According to DFT-LDA, In₂Zr₂Sc₄ON [I4/mmm, No. 139] has an energy of formation of -1.47 eV/atom.
At the r²SCAN level, GaAl₃Co₆Sr₂ [P6̄m2, No. 187] shows an energy of formation of -0.07 eV/atom.